Calculations on the reaction O-H* + Hf(NMe2)4 → O-Hf(NMe2)3* + HNMe2 (Hf(NMe2)4 = tetrakis(dimethylamido)hafnium) at a full inhibitor layer of butanoic acid (bound by nPrCOOH + OH* → C4H7O2* + H2O; 5.0 per nm²), less one molecule per cell, on amorphous HfO2 with 6.7 OH per 100 Å² of surface (1.19 nm² periodic slab, gas held at 10 Pa) with transition-state theory on ωB97M-V//r2SCAN+rVV10 (remark: not checked against measurements; a surface atom is drawn up, over an unknown barrier; an unconfirmed saddle; one patch of a glass that a learned potential made; the top may be a constrained point on the way into the layer; with estimated vibrations) yield an E_a(from adsorbed state, 250 °C) in the Arrhenius rate law of 1.21 eV, a decadic logarithm of the rate coefficient in s⁻¹ for reaction out of the adsorbed state at 250 °C of -2.4, a log10 of the back-reaction rate constant in s⁻¹ at 250 °C of 3.7 and a log10 of the reactive sticking coefficient at 250 °C of -13.0.